Calculated properties

1. unmodified RuO$_2$ (110) surface, ordered monolayer of the phosphonic acid C18H39O3P (R-PO(OH)2 → RPO3H* + H*, R = octadecyl, H* on a surface anion), molecular coverage 2.55 nm⁻², 1 per periodic cell: r2SCAN+rVV10 on rev-vdW-DF2 geometries (remark: not checked against measurements; r2SCAN+rVV10's magnetism here may be an artefact) work function of the uncoated surface 5.61 eV
2. P-3m1 hexagonal La$_2$O$_3$ (0001) film, free-standing, 4 cation layers, each face with 3 O swapped for NH per 53 Å² cell, 2 × 2 lateral supercell, indexing cell 3.9 × 3.9 × 6.1 Å: r2SCAN+rVV10 (remark: not checked against measurements) effective coordination number in cation layer 1 (counted from the surface, mean of both faces) 4.8, effective coordination number in cation layer 2 (counted from the surface, mean of both faces) 5.9
3. InP (F$\bar{4}$3m, cubic), Cu interstitial at the P-core 90° Shockley partial dislocation, Burgers vector 1/6⟨112⟩, line along ⟨110⟩, glide plane (111), core structure: glide set, with the double-period reconstruction, one defect per 16.7 Å of line: HSE06 on r2SCAN geometries (remark: not checked against measurements) most stable charge state (at the core, Fermi level at mid-gap) -1 e, most stable charge state (in the bulk, Fermi level at mid-gap) 1 e
4. GaAs, As$_{Ga}$-Ga$_{As}$ complex, net charge 0 e: r2SCAN (remark: such values missed their lab check; one k-point can split like atoms by about 0.3 eV) initial-state As 3d binding-energy shift from the perfect crystal (one atom 1.2 Å from the defect's centre) 1.54 eV, initial-state As 3d binding-energy shift from the perfect crystal (mean over 3 atoms 3.2 Å from the defect's centre) 0.64 eV, initial-state As 3d binding-energy shift from the perfect crystal (mean over 3 atoms 5.0 Å from the defect's centre) -0.16 eV
5. HfO2 on Si(001), O atom (bonded to 1 Si at 1.64 Å and 1 Hf at 2.07 Å with an angle of 136°; 4.1 Å from the defect's centre; 0.9 Å into the amorphous HfO2 from the interface) at a Si dangling bond (backed by two Si and one O) with added OH (charge 0; 0.4 Å into the amorphous HfO2 from the interface) in a stack: PBEsol ΔSCF on HSE06 geometries (remark: atoms' shifts narrowly missed their lab check; one small model of the interface) core-level O 1s binding-energy shift (relative to the mean line inside the amorphous HfO2 without the defect) 0.31 eV, initial-state part of the O 1s shift (relative to the mean line inside the amorphous HfO2 without the defect) 0.41 eV, final-state (screening) part of the O 1s shift (relative to the mean line inside the amorphous HfO2 without the defect) -0.10 eV
6. amorphous form of Ga$_2$O$_3$, O atom (bonded to 3 Ga; 3.14 Å from the defect) at interstitial H (charge +1; as a hydroxyl; nearest metals Ga at 2.3 Å, Ga at 2.4 Å, Ga at 2.7 Å, Ga at 2.7 Å and Ga at 3.0 Å): LAK on r2SCAN geometries (remark: such values missed their lab check; a learned potential made the glass) quadrupole coupling C_Q of ¹⁷O 4.58 MHz
7. Si, Zn$_{Si}$-Co$_{i}$ complex, spin state with total moment 0 μB for defect charge +1 and 1 μB for defect charge 0: HSE06 (remark: may be a broken-symmetry spin state; the spin is unsure) transition level above valence band (+1/0) 0.08 eV, transition level below conduction band (+1/0) 1.06 eV
8. SiO$_2$ (amorphous, Si:OH = 6:1, model formula Si$_{36}$O$_{75}$H$_6$), one NO molecule: r2SCAN+rVV10 (remark: not checked against measurements; the glass is a bond-switching model; the search can miss sites where the gas takes an electron or reacts) solution energy at the lowest site (from the free gas, negative if bound, median over 5 cells) -0.36 eV, solution energy at the lowest site with zero-point energy (from the free gas, negative if bound, median over 5 cells) -0.33 eV
9. chlorinated rutile TiO2(110), with 2.6 terminal Cl and 2.6 bridging Cl per nm², recoil ejection of O from the surface, 1.15 nm² slab at 0 K, O launched along the outward normal from 1.26 Å below the top atom, 2 bonds to substrate Ti: r2SCAN molecular dynamics (remark: not checked against measurements) threshold recoil energy 8.29 eV, ratio of the threshold recoil energy to the frozen-atom removal energy 1.05
10. bare m-ZrO$_2$($\bar{1}$11) surface, surface O atom (bonded to 3 Zr, and to W of the adsorbate; 0.3 Å below the adsorbate-free surface's top heavy atom) beside intact adsorbed WF6, adsorbate coverage of 0.75 per nm²: r2SCAN on r2SCAN+rVV10 geometries (remark: at best metastable, as a reacted form is lower) Bader charge of O (ground state) -1.18 e, Bader charge of O (with the core hole, counting its charge) -0.76 e
11. diffusion of the pair of substitutional Co and a vacancy on Ni sites along the (110) twin boundary in MnP-type NiSi: RPBE (remark: not checked against measurements) migration barrier (along [001]) 2.10 eV, migration barrier (along [1-10]) 2.10 eV, migration barrier in the easiest direction minus the bulk's -0.35 eV, migration barrier in the easiest direction minus the bulk's, plus the segregation energy -0.76 eV
12. asymmetric-dimer Si$_{0.5}$Ge$_{0.5}$(100)-p(2×2) dosed from the pristine state to 8.2 adsorbed Cl per nm², removal of one surface atom as SiCl2(g), surface unit cell of 1.23 nm²: rev-vdW-DF2//r2SCAN+rVV10 (remark: not checked against measurements; a rebuilt layer, which a real surface needn't reach; an upper bound; one random arrangement of the alloy) removal energy (at the easiest site found, with any ligands taken from the surface) 2.53 eV
13. 3C-SiC (F$\bar{4}$3m, cubic), Zn$_{Si}$, spin state with total moment 3 μB for defect charge +1 and 2 μB for defect charge 0: r2SCAN (remark: such values missed their lab check) relaxation energy (charge +1, from the geometry of charge 0) 0.21 eV, Huang Rhys factor (charge +1, from the geometry of charge 0) 3.8, effective phonon energy (charge +1, along the +1/0 configuration coordinate) 42 meV, relaxation energy (charge 0, from the geometry of charge +1) 0.20 eV, Huang Rhys factor (charge 0, from the geometry of charge +1) 3.3, effective phonon energy (charge 0, along the +1/0 configuration coordinate) 46 meV
14. amorphous ternary oxide containing gallium and zinc in a mole ratio of 1 to 1, O atom (bonded to 1 Ga and 3 Zn; 3.27 Å from the defect) at an O vacancy holding one H (charge -1; as H on metal; the missing O was bonded to 2 Ga and 1 Zn; nearest metals Zn at 1.7 Å, Ga at 1.7 Å, Ga at 2.1 Å, Zn at 3.4 Å and Ga at 3.5 Å): r2SCAN (remark: such values missed their lab check; a learned potential made the glass; metals trap two of the electrons) quadrupole coupling C_Q of ¹⁷O -2.73 MHz, field-gradient asymmetry η 0.16
15. HiPr-amd adsorbed on Al/Cu-terminated θ-CuAl2(101), HiPr-amd: N,N'-diisopropylacetamidine: rev-vdW-DF2 (remark: this method missed its lab check on binding energies) harmonic free energy of adsorption at 10 Pa (200 °C) 0.07 eV, harmonic free energy of adsorption at 10 Pa (300 °C) 0.37 eV, harmonic free energy of adsorption at 10 Pa (400 °C) 0.66 eV
16. fluorine-passivated wurtzite ZnO(10$\bar{1}$0) with 11.9 fluorine atoms per nm², ligand transfer F* + Htfac → tfac* + HF (tfac = trifluoroacetylacetonate), which hands tfac to a top Zn atom (originally bonded to 4 F and 1 O), surface unit cell of 1.34 nm²: transition-state theory on rev-vdW-DF2//r2SCAN+rVV10 (remark: r2SCAN+rVV10 missed its lab check on barriers; a higher saddle may lie on the way; the barrier may be largely the molecule's release from another site; the products lie above the transition state; the surface is metastable, as it has a lower form) log10 of the rate constant of crossing the barrier in s⁻¹ (from the adsorbed state, 150 °C) 7.2, log10 of the rate constant of crossing the barrier in s⁻¹ (from the adsorbed state, 250 °C) 8.1, log10 of the rate constant of crossing the barrier in s⁻¹ (from the adsorbed state, 350 °C) 8.7